First-principles data

Ta3N5 (#63), Re_Ta, 8f Wyckoff site, 6 N neighbours at a mean 2.09 Å, Δμ_Re = 0 eV, Δμ_Ta = -1.68 eV by r2SCAN with HSE06 band edges (remark: the defect may not keep this charge in a larger cell; not checked against measurements) → formation energy (charge -3, Fermi level at VBM) 9.28 eV
ordered In0.25Al0.75As (#215), Pt_i, ordered alloy, under the most favorable growth conditions for the defect, Δμ_Pt = -1.24 eV relative to the elemental phase by r2SCAN with HSE06 band edges (remark: a lower state may be missing; not checked against measurements) → formation energy (charge +2, Fermi level at VBM) 2.06 eV, formation energy (charge +1, Fermi level at VBM) 2.08 eV, formation energy (charge 0, Fermi level at VBM) 2.54 eV, formation energy (charge -1, Fermi level at VBM) 4.58 eV, formation energy (charge -2, Fermi level at VBM) 6.75 eV, formation energy ΔEf with the Fermi level at the center of the bandgap 2.54 eV
alpha-quartz GeO2, Rh_Ge, growth conditions chosen to minimise the dopant's formation energy, chemical potentials of -0.21 eV (Rh) and -2.57 eV (Ge) referenced to the elements by r2SCAN with HSE06 band edges (remark: an unsure finite-size correction; not checked against measurements) → formation energy (charge +3, Fermi level at VBM) -0.11 eV, formation energy (charge -3, Fermi level at VBM) 18.14 eV
GaAl3P4 (P-43m), As on Al's site, an ordered alloy, in the growth that favours it most, with chemical potentials relative to the elements of 0 eV for As and -1.49 eV for Al by r2SCAN with HSE06 band edges (remark: not checked against measurements) → formation energy (charge +2, Fermi level at VBM) -0.55 eV, formation energy (charge +1, Fermi level at VBM) 0.35 eV, formation energy (charge 0, Fermi level at VBM) 1.77 eV, formation energy (charge -1, Fermi level at VBM) 4.25 eV, formation energy (charge -2, Fermi level at VBM) 6.74 eV, formation energy ΔEf with the Fermi level at the center of the bandgap 1.51 eV
Al7BN8 (#8), Ti_B, alloy with ordered site occupancies, growth conditions best suited to forming the defect, μ_Ti − μ_Ti(elemental) = -1.89 eV, μ_B − μ_B(elemental) = -0.74 eV by r2SCAN with HSE06 band edges (remark: the host itself is unstable; the chemical potentials are unsure; not converged with the cell's size; not checked against measurements) → formation energy (charge -2, Fermi level at VBM) 9.37 eV, formation energy (charge -3, Fermi level at VBM) 14.64 eV
ordered Mg0.75Cd0.25Te (#215), Ru_i, ordered alloy, under the most favorable growth conditions for the defect, Δμ_Ru = 0 eV relative to the elemental phase by r2SCAN+rVV10 with HSE06 band edges (remark: a lower state may be missing; an unsure finite-size correction; not checked against measurements) → formation energy (charge +4, Fermi level at VBM) 2.17 eV, formation energy (charge +3, Fermi level at VBM) 1.57 eV
diamond cubic Si (Fd-3m), Zn on Si's site, in the growth that favours it most, with chemical potentials relative to the elements of 0 eV for Zn and 0 eV for Si by r2SCAN with HSE06 band edges (remark: not checked against measurements) → formation energy (charge -1, Fermi level at VBM) 2.66 eV, formation energy (charge -2, Fermi level at VBM) 3.31 eV, formation energy ΔEf with the Fermi level at the center of the bandgap 2.09 eV
inverse spinel Zn2SnO4 (#91), As_O, Wyckoff site 8d, coordinated by 3 Zn and 1 Sn at an average distance of 2.04 Å, chemical potentials fixed at their pure-element values by HSE06 (remark: not checked against measurements) → formation energy (charge +3, Fermi level at VBM) -0.27 eV, formation energy (charge +2, Fermi level at VBM) 1.73 eV
B-Ta2O5 (#15), Mo_Ta, growth conditions chosen to minimise the dopant's formation energy, chemical potentials of -1.09 eV (Mo) and -4.25 eV (Ta) referenced to the elements by r2SCAN with HSE06 band edges (remark: the defect may not keep this charge in a larger cell; not checked against measurements) → formation energy (charge -5, Fermi level at VBM) 22.84 eV
rhombohedral LaAlO3 (R-3c), Er on Al's site, with chemical potentials relative to the elements of 0 eV for Er and 0 eV for Al by r2SCAN with HSE06 band edges (remark: the guest's 4f shell is frozen; not checked against measurements) → formation energy (charge 0, Fermi level at VBM) 1.77 eV, formation energy ΔEf with the Fermi level at the center of the bandgap 1.77 eV
wurtzite CdSe (#186), Be_Cd, growth conditions chosen to minimise the dopant's formation energy, chemical potentials of -0.43 eV (Be) and 0 eV (Cd) referenced to the elements by r2SCAN+rVV10 with HSE06 band edges (remark: not checked against measurements) → formation energy (charge +2, Fermi level at VBM) 1.09 eV, formation energy (charge 0, Fermi level at VBM) 0.42 eV, formation energy ΔEf with the Fermi level at the center of the bandgap 0.42 eV
CaF2 (#225), K_Ca, growth conditions chosen to minimise the dopant's formation energy, chemical potentials of -4.77 eV (K) and -10.54 eV (Ca) referenced to the elements by r2SCAN with HSE06 band edges (remark: not checked against measurements) → formation energy (charge -1, Fermi level at VBM) 3.28 eV, formation energy ΔEf with the Fermi level at the center of the bandgap -1.44 eV
rhombohedral Bi2Te3 (R-3m), Br on Te's site, on the 3a site with 6 Bi neighbours at a mean 3.27 Å, in the growth that favours it most, with chemical potentials relative to the elements of -1.19 eV for Br and -0.45 eV for Te by r2SCAN+rVV10 with HSE06 band edges (remark: not checked against measurements) → formation energy (charge +1, Fermi level at VBM) -0.37 eV, formation energy (charge -1, Fermi level at VBM) 1.83 eV, formation energy ΔEf with the Fermi level at the center of the bandgap 0.05 eV
diamond-cubic Ge (#227), I_Ge, using elemental reference phases for the atomic chemical potentials by HSE06 (remark: an unsure finite-size correction; not checked against measurements) → formation energy (charge -1, Fermi level at VBM) 4.53 eV
BiSbTe3 (#10), As_i, ordered alloy, under the most favorable growth conditions for the defect, Δμ_As = 0 eV relative to the elemental phase by r2SCAN+rVV10 with HSE06 band edges (remark: an unsure finite-size correction; a lower state may be missing; not checked against measurements) → formation energy (charge +3, Fermi level at VBM) 0.89 eV, formation energy (charge +2, Fermi level at VBM) 1.40 eV, formation energy (charge +1, Fermi level at VBM) 1.58 eV, formation energy (charge 0, Fermi level at VBM) 1.90 eV, formation energy (charge -1, Fermi level at VBM) 2.16 eV, formation energy (charge -3, Fermi level at VBM) 3.97 eV
α-Si3N4 (P31c), Gd on Si's site, on the 6c site with 4 N neighbours at a mean 1.74 Å, in the growth that favours it most, with chemical potentials relative to the elements of -3.14 eV for Gd and -1.6 eV for Si by r2SCAN with HSE06 band edges (remark: not converged with the cell's size; an unsure finite-size correction; the guest's 4f shell is frozen; not checked against measurements) → formation energy (charge -3, Fermi level at VBM) 18.24 eV, formation energy (charge -4, Fermi level at VBM) 24.90 eV, formation energy (charge -5, Fermi level at VBM) 30.59 eV